DFT results

monoclinic AgGeSb₂ in P2₁/m, no. 11 by r²SCAN+rVV10 -> mean atomic volume 25.9 A^3/atom
tetragonal BaCu₂Fe₂Mg₂P₄ in I4mm, no. 107 by r2SCAN -> mean atomic volume 16.8 A^3/atom
tetragonal CaCoN in P4₂/mmc, no. 131 by PBEsol -> mean atomic volume 14.3 A^3/atom
trigonal As₂MgO₆ in P321, no. 150, spin polarisation off by r²SCAN+U -> mean atomic volume 9.5 A^3/atom
monoclinic GaLaO₆W in P2/c, no. 13 by r2SCAN -> mean atomic volume 13.7 A^3/atom
triclinic B₄Bi₇CoO₁₈ in P1, no. 1 by r²SCAN+rVV10 -> mean atomic volume 14.9 A^3/atom
La13Ti10OsO42 in R3 by r²SCAN+U -> mean atomic volume 12.4 A^3/atom
tetragonal Er₂O₆Se in I4₁/acd, no. 142 by r²SCAN+rVV10 -> mean atomic volume 12.1 A^3/atom
orthorhombic Cr₂NiRb₂Te₄ in Fmmm, no. 69 by r²SCAN+rVV10 -> mean atomic volume 31.2 A^3/atom
tetragonal Cl₂Cs₂I₄Sn in I4/mmm, no. 139 by r2SCAN -> mean atomic volume 42.2 A^3/atom
trigonal Bi₂MgPd in P3m1, no. 156 by r²SCAN+rVV10 -> mean atomic volume 25.4 A^3/atom
tetragonal IO₄P in I4̄, no. 82 by r2SCAN -> mean atomic volume 13.9 A^3/atom
orthorhombic Mg₂O₅Sc₂ in Pbam, no. 55 by r2SCAN -> mean atomic volume 10.7 A^3/atom
BaMn3S4 in Ama2 by r2SCAN -> mean atomic volume 24.4 A^3/atom
triclinic Cl₄OV₂ in P1̄, no. 2 by HSE06+D3 -> mean atomic volume 19.9 A^3/atom
orthorhombic Nb₂O₆Y in Pnma, no. 62 by r2SCAN -> mean atomic volume 12.2 A^3/atom
monoclinic CrF₈V in P2₁/c, no. 14 by r²SCAN+U -> mean atomic volume 13.5 A^3/atom
trigonal MnO₇SeW in P3̄, no. 147 by HSE06+D3 -> mean atomic volume 12.7 A^3/atom
ScMgCrH6 in F-43m by r2SCAN -> mean atomic volume 7.8 A^3/atom
triclinic BCu₅O₃Se in P1, no. 1 by r²SCAN+rVV10 -> mean atomic volume 13.2 A^3/atom
orthorhombic ordered In₀.₅Al₁.₅O₃ in Pca2₁, no. 29 by r2SCAN -> mean atomic volume 10.3 A^3/atom
monoclinic Ca₃O₂ in P2₁/m, no. 11 by r2SCAN -> mean atomic volume 19.0 A^3/atom
rhombohedral CrLiO₆Tc₂ in R3, no. 146 by r²SCAN+U -> mean atomic volume 10.2 A^3/atom
tetragonal HfO₆Pb₂Ti in I4mm, no. 107 by r²SCAN+rVV10 -> mean atomic volume 13.2 A^3/atom